Calculated properties

DFT-r2SCAN gives Zr4AlN2 (No. 63) a bulk modulus of 168 GPa.
DFT-r2SCAN gives MoGeAs (Cm) a bulk modulus of 148 GPa.
r2SCAN+rVV10 gives beta-brass (CuZn) (No. 221) an unscreened plasma frequency along a of 9.97 eV, a plasma energy along the b direction of 9.97 eV, an ωp,c of 9.97 eV and a ħω_p (largest principal component) of 9.97 eV.
AMSET (r2SCAN's bands fitted to HSE06's, with spin-orbit coupling) predicts that InSbO4 (P21/c) (temperature: 300, bands: hse06, carriers: electrons, doping: 19) has an AMSET electron drift mobility at T = 300 K of 200 cm2/V·s, an AMSET electron mobility along the second-best axis at 300 K of 184 cm2/V·s, a POP share of the total electron scattering rate at 300 K (pure crystal) of 97 %, a 1/τ_POP (electrons, pure crystal, 300 K) of 33.7 per ps, a μn from AMSET at 300 K and 10¹⁹ electrons/cm³ of 160 cm2/V·s and an n-type electrical conductivity from AMSET at a carrier density of 10¹⁹ cm⁻³ and T = 300 K of 257 S/cm.